## 2H-carborundum [P6₃mc], Ga substituting for Si, 1 out of 18
DFT (PBE) results
remark: doubtful: it includes the strain energy of another functional's geometry
substitution energy: 2.6 eV

## In₄Ga₄SeS₃Te₄, two-dimensional (2D) nanosheet
DFT (PBE) results
mean distance to the nearest neighbour: 2.625 Å
height between the outermost atoms: 5.253 Å
lattice constant a: 8.089 Å
mean distance from Se to its 3 nearest neighbours: 2.682 Å
mean distance from S to its 3 nearest neighbours: 2.574 Å

## FeNiB (iron nickel boride) [Fmmm]
DFT (PBEsol) results
volume: 9 Å³ per atom

## K₃Cl₂Br [Immm]
PBE0@PBE results
computed band gap: 6.6 eV

## TiPdGe (titanium palladium germanide) [P31m], neutral C interstitial, 27-site supercell, all Δμ = 0 relative to the elemental phases
DFT (PBE) results
remark: doubtful: it includes the strain energy of another functional's geometry
formation energy: 1.8 eV

## ordered Mg₀.₅Zn₀.₅Se [P3m1]
DFT (PBE) results
remark: without LO-TO splitting
highest zone-center phonon: 281 cm⁻¹

## ordered GaP₀.₄As₀.₆ [Imm2], (100) face, 7.9 Å slab
DFT-LDA results
electron affinity: 4.3 eV

## HfZrSSe₃ [C2/m]
r2SCAN+D3(BJ) results
mean distance from Zr to its 6 nearest neighbours: 2.678 Å

## H2P2ZrO6 [P-3m1], sheet, 2 layers
HSE06 hybrid DFT results
ionization energy: 7.7 eV

## zinc-blende gallium(III) antimonide [F4̄3m], (110) face, 17.6 Å slab
rev-vdW-DF2 results
ionization energy: 4.6 eV
measured: ionisation energy 4.76 eV (single crystal, (110) face, photoelectric threshold)

## intermetallic Lu₂Pd₂Pb [P4/mbm]
DFT-LDA results
density of states within about 0.2 eV of the Fermi level: 0.544 states/eV per atom

## MnP-type nickel monogermanide
DFT (PBEsol) results
density of states within about 0.2 eV of the Fermi level: 0.274 states/eV per atom